When WAg (space group #65) is calculated with r2SCAN, the N(E) within ~0.2 eV of EF is 0.643 states/eV per atom and the mean carrier speed at the Fermi energy is 6.052 10⁵ m/s. When Fe₃Co₂Pt (space group #123) is calculated with RPBE, the N(E) within ~0.2 eV of EF is 0.673 states/eV per atom, the spin polarization near EF is -55.26 % and the maximum local spin moment is 2.919 μB. When GeCSi6 (space group Cm) (-1.2% biaxial strain in the (100) plane) is calculated with PBEsol, the N(E) within ~0.2 eV of EF is 0.110 states/eV per atom, the E_strain is 3.542 meV atom⁻¹ and the mean biaxial stress (tension positive) is -2.548 GPa. We ran optB88-vdW on MoIr (space group P-3m1) and found that its N(E) within ~0.2 eV of EF is 0.946 states/eV per atom. We ran r2SCAN on V₃B₄ (space group #71) (biaxially strained by -2% in the (010) plane) and found that its N(E) within ~0.2 eV of EF is 0.381 states/eV per atom, its E_strain is 15.29 meV atom⁻¹ and its mean biaxial stress (tension positive) is -14.74 GPa. We ran r2SCAN on Ti2Zr2MoC5 (space group R3m) and found that its N(E) within ~0.2 eV of EF is 0.220 states/eV per atom. When Pd₂NiSi₆ (space group #71) is calculated with PBE, the N(E) within ~0.2 eV of EF is 0.305 states/eV per atom. When Co₂Al₅ (space group #12) (biaxially strained by +2.4% in the (100) plane) is calculated with rev-vdW-DF2, the N(E) within ~0.2 eV of EF is 0.443 states/eV per atom.